Calculated properties

## CsCuCdSe2 (Cmme, orthorhombic)
HSE06 results
ΔHf: -0.8 eV per atom

## Mo3WS6 (Pm)
PBEsol results
ΔHf: -0.8 eV per atom

## Ca4Bi2AsPO12 (Cm, monoclinic)
r2SCAN+D4 results
remark: doubtful: it includes the strain energy of another functional's geometry
ΔHf: -2.6 eV per atom

## Ba3TiAl2O9 (P-3m1, trigonal)
MACE-MPA-0 (machine-learned potential) results
ΔHf: -2.8 eV per atom

## Li7Mg5Ni4Ag2 (Cm, monoclinic)
HSE06 results
remark: doubtful: it includes the strain energy of another functional's geometry
ΔHf: 0.0 eV per atom

## GaAl2P2As (I-4m2, tetragonal)
PET-OMat-S (machine-learned potential) results
ΔHf: -0.5 eV per atom

## Ag2Al (C2/c, monoclinic)
PBEsol results
ΔHf: -0.1 eV per atom

## WOBr2I2 (C2/m, monoclinic)
rVV10 results
ΔHf: -1.1 eV per atom